DFT results

1. gas-phase dissociative ionization e⁻ + GeMe3F → GeMe3⁺ + F + 2 e⁻: r2SCAN-D4//ωB97X-D3(BJ) (remark: not checked against measurements) thermodynamic energy threshold E_thr at 0 K 12.06 eV
2. dissociative electron capture by gaseous WOCl₄(C₂H₄) to form the WOCl₄⁻ anion and neutral C₂H₄: r2SCAN-D4//ωB97X-D3(BJ) (remark: not checked against measurements) thermodynamic energy threshold E_thr at 0 K -3.13 eV